Computed values

Ru(EtCp)2 adsorbed on fluorinated α-Al2O3(0001), with 15.3 bridging F per nm², coverage 0.73 per nm², intact
functional: r²SCAN+rVV10
shortest nonbonded H···F distance between adsorbate H and surface F: 2.37 Å